First-principles data

At the MS2 level, a sheet of InGaSSe (+1% biaxial strain in its plane) shows an EA of 4.4 eV.